{"formula": "zinc-blende GaSb", "sg": "F-43m", "case": "interstitial Co", "xc": "HSE06", "remark": "this charge state isn't settled", "shortest Co–Ga bond length, q = +1 [Å]": 2.64}